Simulation summary

## hexagonal hafnium boride HfB2 (P6/mmm, No. 191), platinum diffusion by exchange with a vacancy, substitutional on the Hf site, paired with V_Hf
optB86b-vdW on r²SCAN geometries results
remark: the same calculation in r2SCAN missed its lab check; may not be converged with the cell's size; an upper bound
activation energy of diffusion at a fixed vacancy concentration: 4.31 eV

## bare tetragonal SrTiO3(001), TiO2-ended, ordered monolayer of the thiol C10H5F17S (R-SH → RS* + H*, R = 1H,1H,2H,2H-perfluorodecyl, H* on a surface anion), 1.65 molecules per nm², 1 per cell
rev-vdW-DF2 results
remark: not checked against measurements
reaction energy per molecule (from the uncoated surface and the gas, negative if favourable): -2.10 eV
reaction energy per area (from the uncoated surface and the gas, negative if favourable): -3.5 eV/nm²

## amorphous gallium-zinc oxide (5:1 Ga:Zn), O atom (neighbours Ga at 1.82 Å (which has 4 O), Ga at 1.91 Å (5 O), Ga at 2.01 Å (6 O)), sample 7, generated by quenching, no defect introduced, smeared by 1 eV, energy axis anchored to the peak position measured for ZnO
LAK with a full core hole on r²SCAN geometries results
remark: not checked against measurements; a learned potential made the glass
peak cross-section of the O K-edge absorption (1st of 2 peaks): 1.05 Mb
peak cross-section of the O K-edge absorption (2nd of 2 peaks): 0.93 Mb

## MgO (Fm-3m), Hf on Mg's site, charge 0, spin 1, about C2h symmetry, nucleus: O with 5 Mg at 2.02 to 2.18 Å and 1 Hf at 2.22 Å, 2.22 Å from the atom with the most spin, mean of 2 alike
r²SCAN on HSE06 geometries results
remark: in a test radical the isotropic part was over 25% off the all-electron value
isotropic ¹⁷O hyperfine coupling a: -17.7 MHz
axial ¹⁷O hyperfine coupling b (A∥ = a + 2b): 2.14 MHz